compound; symmetry; method; average nearest-neighbor distance around Ti (CN = 8) [Å]
orthorhombic intermetallic Mg3Zr2TiPd6; Immm; r2SCAN; 2.719